Crystal & Space group & Case & Method & Remark & Result \\
\hline
HfTiZn4Al2 & P-6m2 & - & HSE & - & density of electronic states g(E) within roughly 0.2 eV on either side of the Fermi level 0.425 states/eV per atom \\
orthorhombic WSi$_2$ & Fmmm, No. 69 & - & vdW-DF3-opt1 & - & density of electronic states g(E) within roughly 0.4 eV on either side of the Fermi level 0.131 states/eV per atom \\
monoclinic Mn$_3$CrAl$_2$B$_4$ & Cm, No. 8 & - & DFT-LDA & doubtful: it includes the strain energy of another functional's geometry & mixing energy relative to Mn$_2$AlB$_2$ and Cr$_2$AlB$_2$ in the Cmmm structure -1.573 meV atom⁻¹ \\
rhombohedral Y$_2$VIr$_3$ & R$\bar{3}$m, No. 166 & - & DFT-LDA & - & calculated band-gap energy 0.00 eV \\
trigonal Mg$_2$CdP$_2$ & P3m1, No. 156 & - & GGA-PBEsol & doubtful & static ε$_r$ 26.9 \\
rhombohedral Zr$_2$Ti$_2$Ru & R$\bar{3}$m, No. 166 & - & r²SCAN & - & calculated band-gap energy 0.00 eV \\
tetragonal HfMo$_3$ & P4/mmm, No. 123 & - & OFR2 & - & mean atomic volume 16.4 A^3/atom \\
hexagonal Zr$_3$Ga & P6$_3$/mmc, No. 194 & - & WC & - & mean atomic volume 20.0 A^3/atom \\
cubic K$_2$YO$_6$Br & Fm$\bar{3}$m, No. 225 & - & BLYP & - & mean atomic volume 13.9 A^3/atom \\
BaSrSn2N4 & I-4 & -1% uniaxial strain along [110] & vdW-DF-cx & - & mean atomic volume 17.8 A^3/atom \\
monoclinic V$_3$S$_2$Se$_3$Te & Cm, No. 8 & - & DFT-LDA & - & density of electronic states g(E) within roughly 0.4 eV on either side of the Fermi level 0.625 states/eV per atom; degree of spin polarisation around E$_F$ -14.39 %; max. atomic spin moment m$_s$ 0.725 Bohr magnetons \\
CaMgAu2Si & I-4m2 & on the lattice of CaMgAu2Al & r2SCAN+SOC & - & density of electronic states g(E) within roughly 0.2 eV on either side of the Fermi level 0.505 states/eV per atom \\
monoclinic Pb$_3$CdSn$_2$S$_6$ & C2/m, No. 12 & - & r²SCAN & - & harmonic mean of the directional hole effective masses 0.215 m0 \\
Al3BN2As2 & P3m1 & - & MACE-MPA-0 (machine-learned potential) & - & G$_{Hill}$ 50.17 GPa; Young's modulus E in the Hill approximation 131.1 GPa; second-order elastic constant C$_{11}$ 168.8 GPa; second-order elastic constant C$_{12}$ 80.99 GPa; second-order elastic constant C$_{13}$ 74.56 GPa; second-order elastic constant C$_{33}$ 223.0 GPa \\
orthorhombic SrSb & Immm, No. 71 & - & GGA-PBEsol & without LO-TO splitting & highest-frequency Γ mode without LO–TO splitting 166 cm-1 \\
BaHfS3 & R-3c & - & HSE & - & mean atomic volume 24.6 A^3/atom \\